First-principles data

| Formula | Space group | System | Functional | Remark | Result |
|---|---|---|---|---|---|
| La2Sc2O | P-3m1 | - | r2SCAN | - | calculated band-gap energy 0.00 eV |
| Rh3Te4 | C2/m | - | r²SCAN+rVV10 | - | atomic volume 21.9 A^3/atom |
| ScFe3Si2 | P6/mmm | - | r2SCAN | - | bulk modulus 151 GPa |
| Mg3Ga2Se6 | C2 | bands: hse06, direction: fastest, kelvin: 300, field: 100, length: 50, alpha: 3.04 | ensemble Monte Carlo (on r²SCAN's valleys corrected by HSE06, with an input set by hand) | with an input chosen by hand | electron v_d,max 1.27 10⁷ cm/s; field required for 90% of maximum electron velocity 61 kV/cm; electron peak-velocity field 94 kV/cm; relative decrease in electron velocity between the peak-velocity field and twice that field 21 %; drift velocity of electrons in an electric field of 100 kV/cm 1.27 10⁷ cm/s; average energy per electron in an electric field of 100 kV/cm 0.188 eV |
| Hg3ZnTe4 | I-42m | - | r2SCAN | - | electron-phonon coupling strength calculated with r2SCAN at a hole concentration of 0.05 per atom 0.157; Allen–Dynes log-average phonon frequency (0.05 holes/atom, r2SCAN) 5.6 meV; anisotropic T_c at a doping of 0.05 holes per atom (r2SCAN) 0.0 K; SC transition temperature (r2SCAN, hole-doped, 0.05 h⁺/atom) 0.0 K |
| Tb2Fe3Al | P2_1 | - | r2SCAN | 4f moments left out | largest local moment 2.66 Bohr magnetons; spontaneous magnetization 0.00 T; absolute value of the spin polarization at E_F 0.00 %; ferromagnetic stabilization energy relative to the lowest competing magnetic order -24 meV per magnetic atom |
| Gd3Sc5O12 | Ia-3d | - | r2SCAN | - | modulus of rigidity (G) 65 GPa; Young modulus 171 GPa |
| CaIn7 | Fm-3m | - | PBEsol | - | electron-phonon-coupling-weighted log-average phonon energy 7.0 meV; defect-free London length λ_L 36 nm; clean-limit coherence length 221 nm; superconducting gap variation over the Fermi surface 24 %; λ⟨ω²⟩ 68 meV² |
| Ti2Cu | I4/mmm | - | r2SCAN | - | principal plasma energy ratio ħω_p,mid/ħω_p,max 1; fraction of incident solar radiation absorbed by a flat surface 40 %; visible light transmission (VLT) at 10 nm film thickness 17 %; −ε_1/ε_2 at 350 nm 0.00; optical reflectivity at a wavelength of 350 nm 46 %; polarised reflectance contrast ΔR at 350 nm 11 points |
| Ba3GaN3 | P6_3/m | - | r2SCAN | - | κ_L along the highest-κ direction at 300 K (r2SCAN, BTE) 3.33 W/m·K |
| Hf3ZnO | Cmcm | - | r2SCAN | - | formation enthalpy -1.25 eV atom⁻¹ |
| Mg2Cu3Ge | P6_3/mmc | - | r²SCAN, from the optical spectrum | - | plasma frequency of the Drude term 5.30 eV |
| Zn3BeTe4 | I-42m | temperature: 300, mass of: Be, mass: 65.4 | Boltzmann equation in r²SCAN+rVV10, with Be's mass set to 65.4 | - | off-diagonal share of the phonon thermal conductivity at 300 K from r2SCAN Boltzmann transport with one atomic species assigned a different mass 0.85 %; relative weight of four-phonon processes in the scattering of heat-conducting phonons at 300 K after changing the mass of one atomic species (r2SCAN Boltzmann transport) 15.0 %; Λ_50 at 300 K (phonon BTE, r2SCAN, mass of one element changed) 256.9 nm; κ_L along a at 300 K (BTE, r2SCAN, one element's mass modified) 16.01 W/m·K; b-axis lattice thermal conductivity at 300 K (BTE, r2SCAN) with the atomic mass of one element changed 16.01 W/m·K; κ_ph ∥ c (300 K, phonon BTE, DFT-r2SCAN, modified mass for one element) 15.18 W/m·K |
| YAlN2 | Pna2_1 | wavelength: 589 | HSE06 | - | refractive index n at 589 nm from the HSE06 band structure 2.27; HSE06 birefringence at 589 nm 0.051 |
| Zn2OS | I-42d | - | HSE06 | - | HSE06 hole complexity factor 1.6; HSE06 hole effective mass along the lightest direction 0.64 m_e; largest eigenvalue of the HSE06 hole effective mass tensor 2.75 m_e; min[E_VB1(k) − E_VB2(k)] for the top two valence bands near the VBM (HSE06) 0.22 eV; assured p-type complexity factor at the HSE06 level 1.6; assured DOS mass m_d* for holes from HSE06 1.78 m_e |
| Sr4PtO6 | R-3c | - | r²SCAN+rVV10 | - | modulus of rigidity (G) 58 GPa; Young modulus 147 GPa |